First-principles data

The recoil ejection of Si from the surface of fluorine-terminated silicon (111) surface with one F on each topmost atom (Si launched straight out along the surface normal, E_recoil = 13.01 eV, 4×Si-Si bonds, 2.36 Å under the highest atom, A = 1.15 nm², T = 0 K, one run) was studied in r2SCAN molecular dynamics, where its force pulling the Si back (at 54.51 fs) equals 2.06 eV/Å, its force pulling the Si back (at 66.34 fs) equals 1.75 eV/Å, its force pulling the Si back (at 84.5 fs) equals 1.37 eV/Å and its force pulling the Si back (at 110.65 fs) equals 0.63 eV/Å.